DFT results

| Compound | Space group | Theory | Result |
|---|---|---|---|
| Rb₂Li₃InS₄ | Ibam | DFT-r2SCAN | modulus of volume elasticity 25 GPa; shear modulus μ 15 GPa; tensile modulus 38 GPa |
| HS–Si–Si(NH)–CH3 dimers at +2% strain | - | VASP (PBE, half hole) | Si 2p chemical shift for the right-hand atom 0.29 eV |
| Pd₉B | P3̄1m | DFT-PBEsol | formation enthalpy -0.13 eV/atom |
| Ba₂CaCrO₆ | Fm3̄m | r2SCAN+U | formation enthalpy -2.63 eV/atom |